First-principles data

Within GGA-PBE, Mo6IrAu (space group Pm-3) (+3% biaxial strain in the (110) plane, other dimensions held) (remark: doubtful: the k-mesh, or the interpolation on it, may be too coarse) is found to have a distance from gold to the closest atom in its first coordination shell of 2.868 Å.